Task: estimate the PBEsol result for NiTi5P2S4 [Pmma, orthorhombic].
Answer: mass density 4.44 g/cm3, decomposition energy (negative if stable) 92 meV atom⁻¹ and DOS at EF 0.60 per eV per atom

Task: estimate the r2SCAN+rVV10 result for ScSbF6 [P42/mcm, tetragonal].
Answer: mass density 4.49 g/cm3, decomposition energy (negative if stable) 106 meV atom⁻¹ and cohesive energy 4.83 eV per atom